First-principles data

When monoclinic CO<sub>2</sub> (space group Cc) is calculated with r²SCAN, the formation energy from the elements is -0.90 eV atom⁻¹.
When As4Se3 (space group R-3m) is calculated with r²SCAN+D3(BJ), the formation energy from the elements is -0.07 eV atom⁻¹.